Simulation summary

Within HSE06 ΔSCF on r2SCAN+rVV10 geometries, a C atom (in C3H9Si; bonded to 3 H and Si; C-Si 1.86 Å; one of 2 alike) of reacted SiHMe3 (split into C3H9Si (on Hf and O) and H (on Hf)) on pristine monoclinic HfO2(001) (areal coverage of 0.95 per square nanometer) (remark: not checked against measurements; the surface is metastable, as it has a lower form; other products may be lower) is found to have a core-level C 1s binding-energy shift (relative to C bonded to 3 H and Si in gaseous SiHMe3) of -0.26 eV.
A C atom (in a molecule with no bond to the surface; bonded to 3 H and Si; one of 3 alike) of intact adsorbed trimethyl(pyrrolidino)silane on amorphous SiO2 with 4.1 OH per nm² (coverage 0.69 per nm²) was studied in PBEsol ΔSCF on r2SCAN+rVV10 geometries (remark: not checked against measurements; one small patch, and a learned potential made the glass; the surface is metastable, as it has a lower form; at best metastable, as a reacted form is lower), where its core-level C 1s binding-energy shift (relative to C bonded to 3 H and Si in gaseous SiMe3(NC4H8)) equals 0.43 eV.
Within PBEsol ΔSCF on r2SCAN+rVV10 geometries, a C atom (bonded to 2 H, C and Ga, and to Al of the surface) of intact adsorbed GaEt3 on Al2O3 (amorphous, 7.2 surface F per nm²) (areal coverage of 0.90 per square nanometer) (remark: not checked against measurements; one small patch, and a learned potential made the glass; the surface is metastable, as it has a lower form; a bond of the surface opens) is found to have a core-level C 1s binding-energy shift (relative to C bonded to 2 H, C and Ga in gaseous GaEt3) of 1.09 eV.